Relaxed structures from a DFT study of the N vacancy at the perfect screw dislocation in BN (F-43m)

They can include metastable forms and reference structures, such as a clean host or a free molecule. Learned potentials proposed many of the starting structures, and made any amorphous part.

The defect in the dipole's cell (B288N287, charge -1), relaxed in r2SCAN:
575
Lattice="13.5706 -12.5353 1.2763 13.1723 12.5353 -1.2763 0 0 10.2107" pbc="T T T"
B 9.372 6.505 -0.503
N 9.372 8.052 -0.497
N 10.879 3.887 -0.355
N 19.754 3.968 -0.382
B 18.261 6.561 -0.385
B 10.852 8.577 -0.39
B 12.354 4.42 -0.307
B 16.787 4.468 -0.275
N 12.346 5.982 -0.344
N 16.78 6.031 -0.321
B 13.821 6.519 -0.312
N 13.815 8.08 -0.304
B 15.286 8.619 -0.287
N 10.852 10.129 -0.337
N 15.317 3.928 -0.238
N 15.271 10.185 -0.226
B 12.314 10.671 -0.241
N 13.877 1.819 -0.128
N 18.287 1.876 -0.138
B 15.333 2.362 -0.147
N 12.478 -0.293 0.047
B 9.51 0.196 0.022
B 2.752 0.279 -0.016
B 13.92 0.25 0.007
B 18.31 0.32 0.01
N 16.877 -0.241 0.066
N 2.721 1.847 0.127
B 16.928 -1.811 0.21
B 7.053 0.393 0.232
B 4.165 2.397 0.222
N 11.048 -2.4 0.265
N 8.156 -0.379 0.262
N 4.161 3.952 0.32
N 19.945 -2.334 0.445
B 5.636 4.478 0.441
N 9.572 -4.475 0.479
B 19.945 -3.898 0.493
B 8.085 -1.852 0.499
N 7.134 1.87 0.488
B 22.226 2.233 0.52
N 22.055 3.851 0.616
B 7.127 6.538 0.585
N 8.066 -6.501 0.699
B 21.461 -1.863 0.713
B 6.572 -3.887 0.796
N 6.568 -2.322 0.83
B 8.65 2.336 0.784
N 8.64 3.897 0.754
N 10.119 5.973 0.826
N 5.083 -4.41 0.892
N 21.554 -0.382 0.899
B 10.128 4.415 0.857
B 19.013 4.48 0.902
N 19.005 6.038 0.86
B 11.6 6.501 0.901
N 11.597 8.057 0.909
B 22.94 0.105 1.021
N 20.587 1.853 0.958
N 13.103 3.904 1.011
N 17.532 3.952 1.004
B 14.572 4.442 1.016
N 14.564 6.006 0.976
B 16.039 6.543 0.963
N 16.031 8.108 0.969
B 13.069 8.595 0.971
N 13.061 10.154 1.028
B 3.558 -1.809 1.066
N 25.87 -0.303 1.147
B 20.461 0.381 1.116
N 11.664 1.797 1.091
B 13.122 2.337 1.099
B 17.544 2.391 1.105
B 14.518 10.699 1.08
N 3.508 -0.237 1.222
B 0.565 0.245 1.222
N 16.086 1.845 1.162
N 14.676 -0.267 1.325
B 11.721 0.222 1.28
B 4.93 0.324 1.309
B 16.122 0.278 1.293
N 11.881 -10.748 1.354
B 13.337 -10.205 1.397
B 14.711 -1.835 1.446
N 10.294 -0.32 1.356
N 19.099 -0.217 1.362
N 13.305 -8.638 1.524
B 14.769 -8.097 1.537
N 13.253 -2.377 1.48
B 10.3 -1.88 1.54
N 4.914 1.88 1.499
N 14.761 -6.532 1.577
B 11.796 -6.042 1.638
B 16.234 -5.994 1.602
N 11.795 -4.479 1.613
N 16.229 -4.431 1.585
B 13.263 -3.943 1.555
B 17.707 -3.898 1.626
N 17.693 -2.33 1.556
B 19.173 -1.799 1.594
B 10.329 -8.129 1.707
N 10.319 -6.565 1.729
N 19.209 -6.508 1.743
N 8.835 -2.414 1.721
B 6.369 2.414 1.688
N 20.698 -4.444 1.849
B 8.824 -3.946 1.801
N 6.388 3.948 1.766
B 7.883 4.443 1.938
N 7.881 5.996 1.931
B 7.325 -5.987 2.011
N 7.322 -4.428 2
B 22.197 -3.949 2.009
B 21.256 4.418 1.986
N 22.205 -2.42 2.05
B 9.372 6.505 2.05
N 9.371 8.051 2.057
B 4.336 -3.895 2.213
B 23.674 -1.886 2.193
B 5.791 -1.792 2.247
N 9.431 1.78 2.229
N 10.878 3.888 2.198
N 19.763 3.943 2.151
B 12.353 4.421 2.245
N 12.345 5.984 2.209
N 16.782 6.029 2.229
B 13.819 6.52 2.241
B 18.263 6.556 2.164
N 13.813 8.082 2.249
B 10.85 8.58 2.16
N 10.851 10.13 2.209
N 4.319 -2.323 2.276
N 23.68 -0.312 2.297
B 10.897 2.317 2.285
B 19.78 2.409 2.259
N 15.319 3.927 2.313
B 16.79 4.466 2.274
B 15.284 8.62 2.266
N 15.269 10.186 2.327
B 12.31 10.673 2.31
B 25.118 0.214 2.437
N 13.878 1.819 2.423
N 18.305 1.869 2.393
B 15.336 2.361 2.402
N 1.316 -0.27 2.472
N 5.703 -0.202 2.515
B 2.753 0.279 2.536
N 14.1 -10.721 2.634
N 12.478 -0.294 2.599
N 16.882 -0.242 2.615
B 9.509 0.195 2.574
B 13.921 0.25 2.558
B 18.32 0.313 2.562
B 11.143 -10.241 2.657
B 15.543 -10.174 2.696
B 12.503 -1.862 2.735
N 2.723 1.847 2.679
N 15.52 -8.609 2.799
B 12.552 -8.133 2.847
N 14.009 -4.458 2.839
B 15.479 -3.918 2.832
N 11.047 -2.404 2.818
N 15.465 -2.352 2.762
B 16.929 -1.813 2.762
N 8.155 -0.381 2.814
B 7.052 0.391 2.785
B 4.165 2.397 2.775
N 11.074 -8.68 2.888
B 16.984 -8.067 2.861
N 12.54 -6.563 2.885
N 16.981 -6.509 2.898
B 14.013 -6.023 2.858
B 11.048 -3.963 2.905
N 4.161 3.952 2.872
B 18.46 -5.981 2.973
N 9.57 -4.488 3.029
N 18.456 -4.422 2.956
B 19.944 -3.899 3.047
N 19.939 -2.337 2.997
N 7.133 1.869 3.042
B 5.636 4.478 2.994
B 9.568 -6.043 3.063
B 8.084 -1.855 3.05
B 7.126 6.538 3.138
N 8.08 -6.548 3.22
N 21.979 3.925 3.23
B 6.573 -3.894 3.344
B 21.453 -1.851 3.267
B 8.649 2.336 3.336
N 8.64 3.897 3.307
N 5.084 -4.414 3.442
N 6.569 -2.327 3.381
N 21.525 -0.376 3.436
B 10.128 4.415 3.41
N 10.119 5.975 3.379
N 19.006 6.03 3.406
B 21.875 2.455 3.468
B 19.01 4.473 3.462
N 14.564 6.006 3.527
B 11.599 6.504 3.454
B 16.038 6.543 3.514
N 11.595 8.062 3.463
N 16.031 8.108 3.52
B 13.066 8.598 3.525
B 3.556 -1.809 3.619
B 22.909 0.195 3.587
N 11.663 1.796 3.642
N 20.481 1.892 3.568
B 13.121 2.336 3.649
N 13.102 3.904 3.562
N 17.533 3.948 3.551
B 14.572 4.442 3.567
N 13.056 10.157 3.583
B 14.513 10.701 3.634
N 25.868 -0.305 3.694
B 20.444 0.386 3.7
N 22.954 1.685 3.69
N 16.087 1.844 3.707
B 17.546 2.389 3.654
N 3.505 -0.236 3.776
B 0.561 0.245 3.774
B 11.72 0.222 3.832
B 16.121 0.277 3.843
N 11.903 -10.761 3.864
B 13.347 -10.21 3.936
N 10.293 -0.321 3.908
N 14.675 -0.268 3.875
N 19.082 -0.215 3.92
B 4.928 0.323 3.862
N 13.251 -2.379 4.032
B 14.709 -1.837 3.998
N 13.306 -8.643 4.075
B 14.768 -8.099 4.091
N 14.76 -6.534 4.13
N 16.227 -4.432 4.138
B 13.261 -3.945 4.108
N 17.689 -2.332 4.108
B 10.299 -1.882 4.092
B 19.167 -1.8 4.147
N 4.912 1.88 4.053
B 11.792 -6.048 4.193
B 16.233 -5.995 4.155
N 11.792 -4.483 4.166
B 17.705 -3.899 4.179
B 6.367 2.413 4.242
B 10.309 -8.143 4.286
N 10.313 -6.575 4.283
N 19.209 -6.508 4.296
B 8.824 -3.952 4.35
N 8.835 -2.418 4.271
N 6.387 3.948 4.319
N 20.696 -4.444 4.402
N 7.324 -4.439 4.543
B 7.882 4.444 4.491
N 7.881 5.998 4.484
B 7.323 -6.001 4.563
B 22.194 -3.943 4.561
N 22.201 -2.416 4.601
B 21.223 4.461 4.607
B 9.371 6.508 4.603
N 9.369 8.056 4.611
B 23.675 -1.879 4.749
N 19.737 3.96 4.726
B 18.259 6.559 4.716
B 10.848 8.586 4.719
B 4.336 -3.895 4.763
N 4.318 -2.324 4.828
B 5.79 -1.792 4.797
N 9.432 1.779 4.782
B 10.897 2.317 4.837
N 10.879 3.888 4.75
B 12.353 4.421 4.797
B 16.785 4.466 4.826
N 12.345 5.984 4.761
N 16.78 6.029 4.779
B 13.82 6.52 4.793
N 13.813 8.082 4.802
B 15.284 8.62 4.818
N 10.846 10.135 4.776
N 23.687 -0.36 4.852
B 19.737 2.413 4.861
N 15.316 3.927 4.862
N 15.268 10.186 4.88
B 12.302 10.677 4.871
N 1.309 -0.269 5.028
B 25.109 0.21 4.992
N 13.876 1.819 4.972
N 18.272 1.873 4.956
B 15.331 2.361 4.951
N 5.702 -0.202 5.067
B 9.509 0.195 5.126
B 13.919 0.249 5.109
B 2.747 0.28 5.091
B 18.302 0.311 5.12
N 14.104 -10.723 5.181
B 11.131 -10.255 5.209
B 15.541 -10.175 5.247
N 12.477 -0.294 5.151
N 16.869 -0.244 5.168
N 2.716 1.847 5.235
N 15.461 -2.354 5.314
B 12.502 -1.862 5.287
B 16.923 -1.815 5.314
B 7.051 0.391 5.338
B 4.161 2.397 5.329
N 11.073 -8.678 5.446
N 15.519 -8.61 5.352
B 12.538 -8.135 5.404
B 16.982 -8.068 5.414
N 12.538 -6.563 5.438
B 14.01 -6.025 5.411
N 14.007 -4.459 5.391
B 15.477 -3.92 5.385
N 11.046 -2.403 5.37
N 8.155 -0.382 5.365
N 4.16 3.951 5.426
N 16.98 -6.51 5.45
B 18.459 -5.981 5.526
N 18.454 -4.423 5.509
B 11.047 -3.962 5.458
N 19.933 -2.336 5.548
B 5.635 4.478 5.546
B 9.56 -6.037 5.624
N 9.569 -4.484 5.582
B 19.942 -3.897 5.599
B 8.084 -1.855 5.601
N 7.133 1.869 5.595
B 7.126 6.54 5.69
N 8.062 -6.518 5.793
B 21.449 -1.841 5.816
N 21.957 3.953 5.829
B 6.57 -3.891 5.894
N 6.569 -2.326 5.929
B 8.649 2.336 5.889
N 8.64 3.897 5.859
N 10.119 5.974 5.931
N 5.083 -4.413 5.991
N 21.517 -0.374 5.994
B 10.128 4.415 5.962
B 18.992 4.489 6.021
N 18.996 6.046 5.962
B 11.6 6.503 6.007
N 11.596 8.059 6.016
B 22.915 0.203 6.112
N 20.423 1.869 6.134
N 13.103 3.903 6.114
N 17.517 3.954 6.106
B 14.572 4.441 6.119
N 14.564 6.005 6.08
B 16.038 6.543 6.067
N 16.032 8.108 6.073
B 13.067 8.597 6.078
N 13.058 10.157 6.138
B 3.555 -1.809 6.171
B 20.42 0.387 6.228
N 23 1.649 6.19
N 11.664 1.796 6.195
B 13.122 2.337 6.201
B 17.517 2.391 6.207
B 14.514 10.7 6.187
N 25.855 -0.302 6.261
N 3.504 -0.236 6.329
B 0.549 0.247 6.334
N 16.069 1.844 6.26
N 11.937 -10.767 6.419
N 14.669 -0.269 6.428
B 11.721 0.222 6.384
B 4.927 0.324 6.414
B 16.111 0.276 6.395
B 13.344 -10.216 6.49
N 10.293 -0.319 6.46
N 19.063 -0.224 6.47
B 24.281 2.257 6.469
B 21.845 2.422 6.487
N 13.303 -8.643 6.63
B 14.762 -8.099 6.643
N 13.25 -2.379 6.585
B 10.299 -1.879 6.644
B 14.706 -1.838 6.551
N 4.911 1.88 6.606
N 14.759 -6.534 6.682
B 11.787 -6.047 6.746
B 16.231 -5.996 6.707
N 11.791 -4.48 6.718
N 16.226 -4.434 6.691
B 13.26 -3.945 6.66
B 17.702 -3.9 6.731
N 17.683 -2.335 6.661
B 19.157 -1.797 6.694
N 10.308 -6.565 6.838
N 19.208 -6.508 6.848
N 8.835 -2.412 6.823
B 6.367 2.414 6.794
B 10.276 -8.144 6.857
B 8.823 -3.943 6.903
N 6.387 3.948 6.872
N 20.695 -4.441 6.955
B 7.882 4.443 7.043
N 7.881 5.997 7.036
B 7.312 -5.968 7.119
N 7.318 -4.419 7.098
B 22.193 -3.938 7.115
B 21.224 4.525 7.117
N 22.198 -2.407 7.161
B 9.372 6.506 7.155
N 9.371 8.054 7.162
B 4.336 -3.895 7.316
B 23.663 -1.863 7.317
N 9.432 1.78 7.334
N 10.879 3.887 7.303
N 19.719 3.978 7.272
N 12.346 5.982 7.314
N 16.779 6.031 7.336
B 13.821 6.519 7.346
B 18.259 6.563 7.273
B 10.851 8.58 7.268
N 10.852 10.129 7.327
N 4.319 -2.323 7.38
B 5.79 -1.791 7.351
B 10.898 2.317 7.39
B 19.676 2.417 7.383
N 15.315 3.927 7.419
B 12.354 4.42 7.35
B 16.784 4.468 7.382
N 13.815 8.081 7.355
B 15.285 8.619 7.371
N 15.27 10.185 7.432
B 12.309 10.674 7.421
N 23.66 -0.321 7.452
N 13.876 1.819 7.528
N 18.235 1.875 7.506
B 15.329 2.362 7.508
N 1.309 -0.269 7.582
N 5.702 -0.202 7.619
B 25.084 0.22 7.564
B 2.747 0.28 7.643
N 14.087 -10.723 7.749
N 12.477 -0.293 7.705
N 16.862 -0.245 7.721
B 9.51 0.196 7.679
B 13.918 0.25 7.664
B 18.288 0.314 7.665
B 15.53 -10.176 7.807
B 12.503 -1.86 7.84
N 2.716 1.847 7.788
N 15.516 -8.61 7.906
N 14.007 -4.458 7.944
B 15.476 -3.92 7.937
N 11.047 -2.399 7.922
N 15.46 -2.354 7.868
B 16.92 -1.814 7.866
N 8.156 -0.379 7.919
B 7.052 0.392 7.889
B 4.161 2.397 7.881
N 11.063 -8.671 8.005
B 12.531 -8.135 7.953
B 16.981 -8.068 7.966
N 12.537 -6.56 7.99
N 16.979 -6.51 8.003
B 14.009 -6.024 7.963
B 11.048 -3.956 8.009
N 4.16 3.952 7.978
B 18.459 -5.98 8.078
N 9.57 -4.472 8.135
N 18.455 -4.421 8.061
N 19.935 -2.33 8.102
N 7.133 1.87 8.147
B 5.635 4.478 8.098
B 9.559 -6.018 8.172
B 19.942 -3.895 8.151
B 8.084 -1.852 8.155
B 21.808 2.522 8.211
B 7.127 6.539 8.243
N 8.049 -6.474 8.345
B 21.444 -1.833 8.369
B 8.65 2.336 8.441
N 8.64 3.897 8.412
N 21.951 4.042 8.351
N 5.082 -4.409 8.548
B 6.57 -3.885 8.453
N 6.568 -2.322 8.486
B 10.128 4.414 8.514
N 10.12 5.973 8.484
N 19 6.047 8.521
N 21.505 -0.35 8.567
N 20.407 1.916 8.644
B 19.003 4.488 8.57
N 14.564 6.005 8.634
B 11.601 6.501 8.559
B 16.039 6.543 8.621
N 11.598 8.057 8.568
N 16.032 8.108 8.627
B 13.069 8.594 8.63
B 3.557 -1.809 8.723
B 22.87 0.233 8.74
N 11.664 1.797 8.749
N 13.103 3.903 8.668
N 17.524 3.954 8.666
B 14.572 4.442 8.674
N 13.061 10.155 8.688
B 14.518 10.699 8.738
N 25.861 -0.3 8.815
B 20.407 0.423 8.755
N 16.077 1.845 8.823
B 13.122 2.337 8.756
B 17.527 2.394 8.767
N 3.506 -0.236 8.88
B 0.556 0.246 8.884
B 11.721 0.223 8.938
N 11.87 -10.755 9.021
N 10.294 -0.318 9.014
N 14.672 -0.268 8.984
N 19.066 -0.21 9.013
B 4.929 0.324 8.966
B 16.116 0.277 8.951
B 13.315 -10.211 9.062
N 13.252 -2.377 9.138
B 14.709 -1.836 9.105
N 22.793 1.8 9.139
N 13.299 -8.639 9.184
B 14.763 -8.099 9.194
N 14.76 -6.533 9.235
N 16.227 -4.432 9.243
B 13.262 -3.941 9.213
N 17.687 -2.331 9.214
B 10.3 -1.878 9.197
B 19.161 -1.791 9.244
N 4.913 1.88 9.157
B 11.793 -6.037 9.295
B 16.232 -5.995 9.259
N 11.794 -4.474 9.271
B 17.705 -3.898 9.283
B 6.368 2.414 9.346
B 10.296 -8.109 9.387
N 10.315 -6.547 9.387
N 19.209 -6.508 9.401
N 8.836 -2.41 9.378
N 6.388 3.948 9.424
N 20.698 -4.442 9.506
B 8.824 -3.94 9.459
B 7.883 4.443 9.596
N 7.881 5.997 9.588
B 7.317 -5.97 9.678
N 7.319 -4.417 9.66
B 22.195 -3.945 9.663
N 22.206 -2.412 9.707
B 21.261 4.471 9.657
B 4.336 -3.894 9.871
N 4.32 -2.323 9.934
B 23.676 -1.89 9.853
B 5.791 -1.79 9.905
N 9.432 1.78 9.887
B 10.898 2.317 9.943
B 19.758 2.42 9.931
N 23.681 -0.331 9.986
N 1.315 -0.27 10.132
B 25.114 0.214 10.105
N 5.704 -0.201 10.172
N 14.088 -10.721 10.302
B 11.085 -10.223 10.36
B 15.535 -10.174 10.358
N 15.464 -2.351 10.421
B 12.504 -1.86 10.393
N 15.518 -8.609 10.458
B 12.547 -8.123 10.499
B 16.982 -8.068 10.518
N 12.543 -6.554 10.542
B 14.013 -6.02 10.515
N 14.01 -4.455 10.497
B 15.479 -3.917 10.49
N 11.08 -8.648 10.55
N 16.98 -6.509 10.555
B 18.46 -5.98 10.631
N 18.457 -4.421 10.614
B 11.05 -3.957 10.563
B 9.564 -6.023 10.727
